Calculations on magnesium at the silicon position complexed with chlorine at the carbon position (MgSi–ClC) in 4H-carborundum (4H polytype, charge 0, spin 1/2, on the hexagonal site of C and the quasi-cubic site of Si, about C1 symmetry, nucleus: Si with 3 C at 1.83 Å, 1 Cl at 2.47 Å and 3 Si at 2.61 to 2.64 Å, with the most spin) with PBEsol on HSE06 geometries (remark: the isotropic part lacks core polarization) yield an isotropic HFCC of ²⁹Si of -80.9 MHz and an anisotropic ²⁹Si hyperfine constant b (A∥ = a + 2b) of -40.0 MHz.